Simulation summary

When a lone Ni ad-atom directly on GaN(10-10), with no layer in between is calculated with transition-state theory on HSE06//r2SCAN+rVV10 with r2SCAN+rVV10's prefactor (remark: the same calculation in r2SCAN+rVV10 missed its lab check on barriers; functionals disagree on its spin), the jump rate per path in the next-easiest direction after the easiest at 25 °C is 9.7e-11 s⁻¹, the jump rate per path in the next-easiest direction after the easiest at 100 °C is 3.5e-06 s⁻¹, the jump rate per path in the next-easiest direction after the easiest at 250 °C is 0.56 s⁻¹ and the jump rate per path in the next-easiest direction after the easiest at 400 °C is 430 s⁻¹.
We ran transition-state theory on r2SCAN+rVV10 on Ru/W(100) (single adatom) (remark: this method missed its lab check on barriers; the slab's magnetism may be an artefact) and found that its jump rate per path in the next-easiest direction after the easiest at 25 °C is 4e-16 s⁻¹, its jump rate per path in the next-easiest direction after the easiest at 100 °C is 1.5e-10 s⁻¹, its jump rate per path in the next-easiest direction after the easiest at 250 °C is 0.00035 s⁻¹ and its jump rate per path in the next-easiest direction after the easiest at 400 °C is 1.2 s⁻¹.
We ran transition-state theory on PBEsol on Rh/Mo(100) (single adatom) (remark: the same calculation in r2SCAN+rVV10 missed its lab check on barriers; a lower route may have been missed) and found that its jump rate per path in the next-easiest direction after the easiest at 25 °C is 2.6e-07 s⁻¹, its jump rate per path in the next-easiest direction after the easiest at 100 °C is 0.0017 s⁻¹, its jump rate per path in the next-easiest direction after the easiest at 250 °C is 37 s⁻¹ and its jump rate per path in the next-easiest direction after the easiest at 400 °C is 9400 s⁻¹.
We ran transition-state theory on rev-vdW-DF2 on an isolated Cu adatom on clean β-Mo2N(001) (remark: the same calculation in r2SCAN+rVV10 missed its lab check on barriers) and found that its jump rate per path in the next-easiest direction after the easiest at 25 °C is 8e-06 s⁻¹, its jump rate per path in the next-easiest direction after the easiest at 100 °C is 0.031 s⁻¹, its jump rate per path in the next-easiest direction after the easiest at 250 °C is 390 s⁻¹ and its jump rate per path in the next-easiest direction after the easiest at 400 °C is 72000 s⁻¹.
We ran transition-state theory on PBEsol on Ru/Ir(110) (single adatom) (remark: the same calculation in r2SCAN+rVV10 missed its lab check on barriers; functionals disagree on its spin) and found that its jump rate per path in the next-easiest direction after the easiest at 25 °C is 2.2e-17 s⁻¹, its jump rate per path in the next-easiest direction after the easiest at 100 °C is 1.3e-11 s⁻¹, its jump rate per path in the next-easiest direction after the easiest at 250 °C is 5e-05 s⁻¹ and its jump rate per path in the next-easiest direction after the easiest at 400 °C is 0.23 s⁻¹.
When a single Co adatom on bare α-quartz SiO2(0001), closed by siloxane bridges is calculated with transition-state theory on rev-vdW-DF2 with r2SCAN+rVV10's prefactor (remark: the same calculation in r2SCAN+rVV10 missed its lab check on barriers; the search for paths was incomplete; a saddle lies slightly off the traced path; only a scale, as the barrier is under 3 kT), the jump rate per path in the next-easiest direction after the easiest at 100 °C is 2.9e+11 s⁻¹, the jump rate per path in the next-easiest direction after the easiest at 250 °C is 6e+11 s⁻¹ and the jump rate per path in the next-easiest direction after the easiest at 400 °C is 9e+11 s⁻¹.
When a single Au adatom on bare NiSi(010), in the setting Pnma, whose b is the shortest axis is calculated with transition-state theory on rev-vdW-DF2 with r2SCAN+rVV10's prefactor (remark: the same calculation in r2SCAN+rVV10 missed its lab check on barriers; the thin slab distorts; the surface is metastable, as it has a lower form), the jump rate per path in the next-easiest direction after the easiest at 25 °C is 2.3e-07 s⁻¹, the jump rate per path in the next-easiest direction after the easiest at 100 °C is 0.0015 s⁻¹, the jump rate per path in the next-easiest direction after the easiest at 250 °C is 32 s⁻¹ and the jump rate per path in the next-easiest direction after the easiest at 400 °C is 8100 s⁻¹.
We ran transition-state theory on r2SCAN+rVV10 on an individual Ir adatom on Cu(110) at +3% (tensile) in-plane biaxial strain (remark: not checked against measurements; the adatom is metastable, as it's lower once it enters or rearranges the surface) and found that its jump rate per path in the next-easiest direction after the easiest at 25 °C is 4.4e-24 s⁻¹, its jump rate per path in the next-easiest direction after the easiest at 100 °C is 6.3e-17 s⁻¹, its jump rate per path in the next-easiest direction after the easiest at 250 °C is 9.1e-09 s⁻¹ and its jump rate per path in the next-easiest direction after the easiest at 400 °C is 0.00030 s⁻¹.
When a single Ru adatom on Ru(10-10) is calculated with transition-state theory on r2SCAN+rVV10 with PBEsol's prefactor (remark: this method missed its lab check on barriers; functionals disagree on its spin; the slab's magnetism may be an artefact), the jump rate per path in the next-easiest direction after the easiest at 25 °C is 5.1e-11 s⁻¹, the jump rate per path in the next-easiest direction after the easiest at 100 °C is 1.7e-06 s⁻¹, the jump rate per path in the next-easiest direction after the easiest at 250 °C is 0.25 s⁻¹ and the jump rate per path in the next-easiest direction after the easiest at 400 °C is 190 s⁻¹.
When a lone Si ad-atom directly on AlN(10-10), with no layer in between is calculated with transition-state theory on r2SCAN+rVV10 (remark: this method missed its lab check on barriers), the jump rate per path in the next-easiest direction after the easiest at 25 °C is 1e-20 s⁻¹, the jump rate per path in the next-easiest direction after the easiest at 100 °C is 4.5e-14 s⁻¹, the jump rate per path in the next-easiest direction after the easiest at 250 °C is 1.8e-06 s⁻¹ and the jump rate per path in the next-easiest direction after the easiest at 400 °C is 0.029 s⁻¹.
When Pd/Pt(110) (single adatom) is calculated with transition-state theory on RPBE with PBEsol's prefactor (remark: the same calculation in r2SCAN+rVV10 missed its lab check on barriers), the jump rate per path in the next-easiest direction after the easiest at 25 °C is 4.6e-07 s⁻¹, the jump rate per path in the next-easiest direction after the easiest at 100 °C is 0.0027 s⁻¹, the jump rate per path in the next-easiest direction after the easiest at 250 °C is 55 s⁻¹ and the jump rate per path in the next-easiest direction after the easiest at 400 °C is 13000 s⁻¹.
When a lone Cu ad-atom directly on InP(110), with no layer in between is calculated with transition-state theory on rev-vdW-DF2 with r2SCAN+rVV10's prefactor (remark: the same calculation in r2SCAN+rVV10 missed its lab check on barriers), the jump rate per path in the next-easiest direction after the easiest at 25 °C is 0.024 s⁻¹, the jump rate per path in the next-easiest direction after the easiest at 100 °C is 15 s⁻¹, the jump rate per path in the next-easiest direction after the easiest at 250 °C is 23000 s⁻¹ and the jump rate per path in the next-easiest direction after the easiest at 400 °C is 1.3e+06 s⁻¹.
We ran transition-state theory on RPBE with rev-vdW-DF2's prefactor on an individual platinum atom on otherwise adsorbate-free W2N(001) with a tetragonal β-Mo2N-type lattice (remark: the same calculation in r2SCAN+rVV10 missed its lab check on barriers; the surface is metastable, as it has a lower form) and found that its jump rate per path in the next-easiest direction after the easiest at 25 °C is 1.3e-15 s⁻¹, its jump rate per path in the next-easiest direction after the easiest at 100 °C is 4.1e-10 s⁻¹, its jump rate per path in the next-easiest direction after the easiest at 250 °C is 0.00074 s⁻¹ and its jump rate per path in the next-easiest direction after the easiest at 400 °C is 2.2 s⁻¹.
We ran transition-state theory on HSE06//r2SCAN+rVV10 on a single H adatom on bare rutile TiO2(110) (remark: the same calculation in r2SCAN+rVV10 missed its lab check on barriers; the program warned about an electronic state; may depend on the cell and k-mesh; depends on the slab's thickness; the prefactor is assumed, and may be tenfold off) and found that its jump rate per path in the next-easiest direction after the easiest at 25 °C is 5.3e-26 s⁻¹, its jump rate per path in the next-easiest direction after the easiest at 100 °C is 3e-18 s⁻¹, its jump rate per path in the next-easiest direction after the easiest at 250 °C is 2.2e-09 s⁻¹ and its jump rate per path in the next-easiest direction after the easiest at 400 °C is 0.00019 s⁻¹.
When a lone Co ad-atom directly on GaAs(110), with no layer in between is calculated with transition-state theory on rev-vdW-DF2 with r2SCAN+rVV10's prefactor (remark: the same calculation in r2SCAN+rVV10 missed its lab check on barriers; it lies within the top layers, so is no ordinary adatom; assumes that the spin changes freely along the path), the jump rate per path in the next-easiest direction after the easiest at 25 °C is 2.5e-17 s⁻¹, the jump rate per path in the next-easiest direction after the easiest at 100 °C is 1.9e-11 s⁻¹, the jump rate per path in the next-easiest direction after the easiest at 250 °C is 9.2e-05 s⁻¹ and the jump rate per path in the next-easiest direction after the easiest at 400 °C is 0.48 s⁻¹.
When a single Ni adatom on Ni(110) is calculated with transition-state theory on r2SCAN+rVV10 with RPBE's prefactor (remark: this method missed its lab check on barriers), the jump rate per path in the next-easiest direction after the easiest at 25 °C is 1.3e-10 s⁻¹, the jump rate per path in the next-easiest direction after the easiest at 100 °C is 4.1e-06 s⁻¹, the jump rate per path in the next-easiest direction after the easiest at 250 °C is 0.52 s⁻¹ and the jump rate per path in the next-easiest direction after the easiest at 400 °C is 360 s⁻¹.
We ran transition-state theory on PBEsol with r2SCAN+rVV10's prefactor on a single Cu adatom on bare wurtzite ZnO(10-10) (remark: the same calculation in r2SCAN+rVV10 missed its lab check on barriers) and found that its jump rate per path in the next-easiest direction after the easiest at 25 °C is 0.0028 s⁻¹, its jump rate per path in the next-easiest direction after the easiest at 100 °C is 3.2 s⁻¹, its jump rate per path in the next-easiest direction after the easiest at 250 °C is 9700 s⁻¹ and its jump rate per path in the next-easiest direction after the easiest at 400 °C is 830000 s⁻¹.
When an isolated Au adatom on H-terminated Si(100)-(2×1) (one H per dimer atom) is calculated with transition-state theory on r2SCAN+rVV10 (remark: this method missed its lab check on barriers; a lower route may have been missed; it has partly or wholly broken a bond of the surface; the prefactor is assumed, and may be tenfold off), the jump rate per path in the next-easiest direction after the easiest at 25 °C is 1.6e-06 s⁻¹, the jump rate per path in the next-easiest direction after the easiest at 100 °C is 0.011 s⁻¹, the jump rate per path in the next-easiest direction after the easiest at 250 °C is 280 s⁻¹ and the jump rate per path in the next-easiest direction after the easiest at 400 °C is 83000 s⁻¹.
We ran transition-state theory on HSE06//r2SCAN+rVV10 with r2SCAN+rVV10's prefactor on a lone Rh ad-atom directly on InAs(110), with no layer in between (remark: the same calculation in r2SCAN+rVV10 missed its lab check on barriers; the adatom is metastable, as it's lower once it enters or rearranges the surface; it lies within the top layers, so is no ordinary adatom) and found that its jump rate per path in the next-easiest direction after the easiest at 25 °C is 7e-09 s⁻¹, its jump rate per path in the next-easiest direction after the easiest at 100 °C is 8.7e-05 s⁻¹, its jump rate per path in the next-easiest direction after the easiest at 250 °C is 4.0 s⁻¹ and its jump rate per path in the next-easiest direction after the easiest at 400 °C is 1500 s⁻¹.